[SCAN+rVV10] In2 Ru1 (P4/mmm, tetragonal), neutral point defect In_Ru, In-rich case, periodic cell with 24 atoms (remark: doubtful: it includes the strain energy of another functional's geometry): ΔEf = 1.23 eV
[PBEsol] LiRaFeF6 (P312), (11-20) surface, 5.3 Å film: largest atomic spin magnetic moment = 3.947 μ_B
[PBEsol+D3(BJ)] Ga2Al3P5 (C2), (100) surface, 4.3 Å film: electron affinity (EA) = 4.37 eV
[TM] Mg1 Sn1 Zr1, film, in (001) orientation,, ca. 8 Å thick, in the ordered crystal's own setting, outermost Sn sites occupied by Pb: E_vac − EF = 4.10 eV
[MS0] In3Ga2As4Sb (R3m), (11-20) surface, 6.4 Å film: ionisation energy = 5.04 eV
[PBEsol] Au2Cu3 (I4/mmm): electronic density of states near the Fermi level (within about 0.2 eV) = 0.302 states/eV per atom
[LDA] Ag1 Cu2 P1 S4 (Pmn2_1, orthorhombic), point defect Au_P, 1/4 substitution (remark: doubtful: it includes the strain energy of another functional's geometry): substitutional energy = 2.74 eV
[r2SCAN] Ca2 Cu1 N2 (I4/mmm, tetragonal), neutral point defect N_Cu, 25-atom host supercell (remark: doubtful: the average over energy may be far from the value at the Fermi level itself, and can even change the other way): electronic density of states near the Fermi level (within about 0.4 eV) = 0.376 states/eV per atom
[PBEsol] Co2 Ni3 Pt2 (C2/m, monoclinic), neutral point defect C_i, 28-atom supercell, elemental reference states: ΔEf = 1.19 eV
[LDA] Ge1 Pb2 Se3 (C2/m, monoclinic): computed E_gap = 0.00 eV
[rev-vdW-DF2] Ir5 Mo1 Ti4 (1 1 0) (P4/mmm, tetragonal), t_film = 8.1 Å: electronic density of states near the Fermi level (within about 0.2 eV) = 0.911 states/eV per atom
[r2SCAN] chalcopyrite AgInSe2 (I-42d), Si substituting for In, 1 in 10 (remark: doubtful): substitutional energy = 1.78 eV
[r2SCAN] Fe4 Ir3 (I4/mmm, tetragonal): net magnetization = 1.95 μB per atom
[HSE06] La4 O2 Sn3 Sr2 (I4/mmm, tetragonal), neutral point defect Sr_La, 33-atom host supercell: computed HOMO-LUMO energy gap ΔEHL = 0.000 eV
[r2SCAN] Au3 Fr1 Rb2 (P4/mmm, tetragonal): cell parameter a = 4.188 Å, lattice constant c = 12.48 Å
[HSE06] Cl5 Cs2 Ir1 O1 (Cmcm, orthorhombic): computed E_gap = 2.76 eV